compound, symmetry, system, functional, computed band gap [eV]
Hf3C2N, P-3m1, "[0001], [1-100] shear strain component = +3.6%", HSE06, 0.0
NaCaLaF6, P3, -, HISS, 10.8
ordered Ga0.75Al0.25Sb, P-43m, at p = 8 GPa, PBEsol+D3(BJ), 0.9
In4GaSb3As2, R3m, -, PBEsol, 0.0